{"formula": "Pt3AlSi5", "sg": "C2/c, #15", "xc": "r2SCAN meta-GGA", "imaginary part of the interband dielectric function at 3 eV": 9.9, "imaginary part of the interband dielectric function at 5 eV": 11}
{"formula": "Cs6Fe3Br14", "sg": "P1, #1", "xc": "r2SCAN+U+rVV10", "electron effective mass [m0]": 13.00}
{"formula": "BaBi2Al4O12", "sg": "I4/m, #87", "xc": "r2SCAN meta-GGA", "shear modulus [GPa]": 55.0, "modulus of elasticity [GPa]": 146, "transverse contraction ratio": 0.33, "mass per unit volume [g cm⁻³]": 6.27, "bulk modulus −V(∂P/∂V) [GPa]": 143, "universal anisotropy index (5G_V/GR + KV/KR − 6)": 5.2}
{"formula": "ScHf2Co", "sg": "Pnma, #62", "xc": "r2SCAN meta-GGA", "imaginary part of the interband dielectric function at 3 eV": 14, "imaginary part of the interband dielectric function at 5 eV": 7.5}